| crystal | symmetry | case | functional | remark | calculated Eg (direct) [eV] |
|---|---|---|---|---|---|
| indium gallium arsenide InGa2As3 | P3m1, #156 | +1.6% biaxial strain in the (10-10) plane, other dimensions held | PBE0 | doubtful: the step to a band edge, which was taken from another method's bands, may not hold here | 0.999 |